Calculations on tetragonal CoPt2Cu (space group No. 139) with v2-sregTM yield a density of states within about 0.2 eV of the Fermi level of 0.805 states/eV per atom, a mean Fermi velocity of 3.898 10⁵ m/s, a spin polarisation near the Fermi level of -41.92 % and a largest spin moment on one atom of 1.996 μB.
Calculations on Ag_Cd (site 2 of 2) in monoclinic ordered Cd0.6Hg0.4Se (space group No. 8) (on 1 of 9 sublattice sites) with SCAN+rVV10 yield a computed gap between filled and empty levels of 0.000 eV.
With r2SCAN, we obtain for Au_Ir in orthorhombic TiIrSi (space group No. 62) (on 1 of 8 sublattice sites) a density of states within about 0.4 eV of the Fermi level of 0.602 states/eV per atom.
In experiments on TiSi2 (Fddd), the work function is 3.95 eV. Calculations on the (11-20) surface of C40 TiSi2 (space group P6222) (6.2 Å film) with r2SCAN yield a work function of 4.10 eV.
With r2SCAN, we obtain for hexagonal NbWIr6 (space group No. 187) a lattice constant a of 5.527 Å and a lattice constant c of 4.421 Å.
With PBEsol, we obtain for rhombohedral SrMgAgZn (space group No. 160) an energy of formation of -0.19 eV/atom.
Calculations on Al_Pt in tetragonal TaPt2 (space group No. 139) (on 1 of 18 sublattice sites) with r2SCAN yield a substitution energy of 0.13 eV.
With TASK, we obtain for Cd2Sn2PAs3 (space group C2) a computed widest gap near the Fermi level of 0.612 eV and a computed gap between filled and empty levels of 0.612 eV.